Calculated properties

VNb$_{5}$ (C2/m, No. 12), molybdenum substitutional on niobium (site 3 of 3), 1 in 20
functional: HSE06 hybrid DFT
density of states within about 0.4 eV of the Fermi level: 1.060 states/eV per atom